Computed values

| formula | space group | system | method | result |
|---|---|---|---|---|
| MoZrN2 | P-6m2 | at the lattice parameters of HfZrN2 | LAK | DOS within ~0.2 eV of EF 0.704 states/eV per atom; mean carrier speed at the Fermi energy 2.921 10⁵ m/s |
| Hf2VS6 | C2/m | +3.6% equibiaxial strain in (010) | PBE+D3(BJ) | magnetic moment 0.11 μ_B/atom |
| SrFeGaO4 | Pnma | - | PBE+U | magnetic moment 0.00 μ_B/atom |
| TiTaSe4 | P-6m2 | - | PBE+D3(BJ) | DOS within ~0.2 eV of EF 0.585 states/eV per atom |
| CoRh2O4 | Fd-3m | -1% biaxial strain in the (001) plane | mBJ | magnetic moment 0.00 μ_B/atom |
| VNb3N4 | R-3m | pressurized to 15 GPa | DFT-PBEsol | V/N 9.6 A^3/atom |
| cubic MoC | Fm-3m | at the lattice parameters of NbC | LDA (VWN) | DOS within ~0.2 eV of EF 0.695 states/eV per atom; mean carrier speed at the Fermi energy 5.412 10⁵ m/s; largest local magnetic moment (spin contribution) 0.000 μB |
| NbCo6Ge3Si3 | P6mm | - | DFT-PBEsol | DOS within ~0.4 eV of EF 0.680 states/eV per atom |
| In2Ga2P3As | R3m | -3% strain applied along the [0001] axis | GFN1-xTB (tight binding) | V/N 24.1 A^3/atom |
| Ca3Co3Sb4 | I-42d | - | DFT-PBE | largest local magnetic moment (spin contribution) 0.940 μB |
| Sr2SnRuO6 | I4/m | - | r2SCAN+rVV10 | magnetic moment 0.20 μ_B/atom |
| Ag5As | R32 | +1.6% equibiaxial strain in (0001), other strain components zero | DFT-PBEsol | nearest-neighbor distance averaged over all atoms 2.870 Å; smallest first-neighbour distance of arsenic 2.878 Å; first-shell As bond distance (max.) 2.952 Å |
| CsKSiF6 | F-43m | - | HSE06@PBE | computed minimum vertical band gap 9.431 eV |
| Pt2Ni3Cu5 | C2/m | -3% strain applied along the [100] axis | PET-OMat-S (machine-learned potential) | V/N 12.2 A^3/atom |
| Li2F | P-3m1 | -1.6% strain applied along the [11-20] axis | DFT-PBEsol | V/N 11.7 A^3/atom |
| Ti2TaNbRu4 | P4/mmm | +1.6% biaxial strain in the (001) plane | DFT-PBE | average of the two in-plane principal stresses (tension taken as positive) 4.403 GPa |